Computed values

Crystal	Case	Functional	Remark	Result
amorphous Ge31Te36Se33	-	r²SCAN+rVV10	a learned potential made the glass	gravimetric density 4.847 g/cm^3; modulus of elasticity in tension 19.360 GPa; mean coordination number ⟨r⟩ 2.647; bond length (mean) 2.524 angstrom; formation energy relative to the pure elements -0.068 eV per atom
amorphous Hf51Sc31Zr18 oxynitride with 23% N	-	DFT-r2SCAN	a learned potential made the glass	ε(0) 22.306
amorphous SiOxNy (O:N = 84:16)	-	r²SCAN+rVV10	a learned potential made the glass; the cells have voids	specific heat capacity in the harmonic approximation at 100 K 0.236 kJ/(kg K); specific heat capacity in the harmonic approximation at 150 K 0.387 kJ/(kg K); specific heat capacity in the harmonic approximation at 200 K 0.517 kJ/(kg K); specific heat capacity in the harmonic approximation at 250 K 0.629 kJ/(kg K); specific heat capacity in the harmonic approximation at 300 K 0.723 kJ/(kg K); specific heat capacity in the harmonic approximation at 400 K 0.868 kJ/(kg K)
amorphous C-B-H (40 at.% B and 5 at.% H, balance C, mass density 2.449 g cm⁻³)	-	r²SCAN+rVV10	a learned potential made the glass; this method failed its lab check; its conductivities tend to be low	600 K thermal conductivity by the Allen-Feldman (AF) method 2.50 W m-1 K-1
amorphous Hf0.67Al0.18La0.15O1.835	-	r²SCAN+rVV10	a learned potential made the glass	electronic contribution to the dielectric constant 4.09; static permittivity ε_s 18.6
arsenic-antimony-selenium glass (17 at.% As, 13 at.% Sb and 70 at.% Se)	-	r²SCAN+rVV10	a learned potential made the glass	static permittivity ε_s 17.0
amorphous Al0.71Mg0.29O1.355	-	r²SCAN+rVV10	a learned potential made the glass	electronic contribution to the dielectric constant 2.81; static permittivity ε_s 9.19
Ta-Zr-O glass (cation ratio Ta:Zr = 74:26)	-	r²SCAN+rVV10	a learned potential made the glass	specific heat capacity in the harmonic approximation at 100 K 0.134 kJ/(kg K); specific heat capacity in the harmonic approximation at 150 K 0.200 kJ/(kg K); specific heat capacity in the harmonic approximation at 200 K 0.251 kJ/(kg K); specific heat capacity in the harmonic approximation at 250 K 0.290 kJ/(kg K); specific heat capacity in the harmonic approximation at 300 K 0.319 kJ/(kg K); specific heat capacity in the harmonic approximation at 400 K 0.357 kJ/(kg K)
amorphous Ge0.05Si0.15Te0.45Se0.35	-	r²SCAN+rVV10	a learned potential made the glass; the alloy has partly unmixed	static permittivity ε_s 17.1
amorphous SiMgOxNy (Si:Mg = 79:21, O:N = 84:16)	-	r²SCAN+rVV10	a learned potential made the glass	electronic contribution to the dielectric constant 2.56; static permittivity ε_s 5.53
amorphous Al0.67Sc0.33O1.5	-	r²SCAN+rVV10	a learned potential made the glass	gravimetric density 3.388 g/cm^3; modulus of elasticity in tension 148.518 GPa; mean cationic coordination number ⟨CN⟩ 4.992; bond length (mean) 1.923 angstrom; formation energy relative to the pure elements -3.415 eV per atom
amorphous Ge0.2Te0.12S0.68	-	r²SCAN with HSE06's shift	a learned potential made the glass; this method failed a lab check: Tauc gap, between like materials	calculated Tauc gap 1.698 eV
amorphous Fe0.74Zr0.17C0.09	-	DFT-r2SCAN	a learned potential made the glass	specific heat capacity in the harmonic approximation at 100 K 0.230 kJ/(kg K); specific heat capacity in the harmonic approximation at 150 K 0.308 kJ/(kg K); specific heat capacity in the harmonic approximation at 200 K 0.349 kJ/(kg K); specific heat capacity in the harmonic approximation at 250 K 0.374 kJ/(kg K); specific heat capacity in the harmonic approximation at 300 K 0.389 kJ/(kg K); specific heat capacity in the harmonic approximation at 400 K 0.405 kJ/(kg K)
amorphous Zn0.65Sn0.22Al0.13O1.285	-	DFT-r2SCAN	a learned potential made the glass	ε(0) 13.487
amorphous Si0.54La0.4Ti0.06O1.8	-	r²SCAN+rVV10	a learned potential made the glass	specific heat capacity in the harmonic approximation at 100 K 0.204 kJ/(kg K); specific heat capacity in the harmonic approximation at 150 K 0.296 kJ/(kg K); specific heat capacity in the harmonic approximation at 200 K 0.367 kJ/(kg K); specific heat capacity in the harmonic approximation at 250 K 0.424 kJ/(kg K); specific heat capacity in the harmonic approximation at 300 K 0.469 kJ/(kg K); specific heat capacity in the harmonic approximation at 400 K 0.534 kJ/(kg K)
amorphous Zr–O (33.3 at.% Zr and 66.7 at.% O)	Ga(Zr)	DFT-HSE06	this method missed its lab check; a learned potential made the glass; only 2 of 6 sites gave a value	σ[ε_vert(-2→-3) − E_VBM] over sites 0.30 eV